DFT results

r2SCAN+rVV10 run on bare Rh(111) surface, Ta atom (bonded to 5 F, and to Rh of the surface) of intact adsorbed TaF5, coverage 1.01 per nm² finished: shortest bond length Ta-F = 1.87 Å, longest bond length Ta-F = 1.99 Å, bond length Ta-Rh (to the surface) = 2.65 Å, height above the adsorbate-free surface's top heavy atom = 2.6 Å
r2SCAN+rVV10 run on hydroxylated α-Al2O3(0001) surface with 15.3 bridging OH groups per nm², Ta atom (bonded to 5 F, and to O of the surface) of intact adsorbed TaF5, coverage 0.73 per nm² (remark: a bond of the surface opens) finished: shortest bond length Ta-F = 1.86 Å, longest bond length Ta-F = 1.92 Å, bond length Ta-O (to the surface) = 2.10 Å, height above the adsorbate-free surface's top heavy atom = 2.5 Å